First-principles data

Crystal, Case, Method, Remark, "E_seg at the most stable site (reference: most stable site in bulk W, negative = bound) [eV]"
H at the symmetric Σ5 (210)[001] tilt GB in W (bcc), 1.11 solute atoms per nm², r2SCAN, this method missed its lab check, -1.03